Calculated properties

CsRbGeBr2Cl2 in I4mm | LDA (remark: doubtful: the cell and its end members may not have kept one structure) | excess enthalpy over a mechanical mixture of I4mm CsRbGeBr4 and I4mm CsRbGeCl4 29.85 meV/atom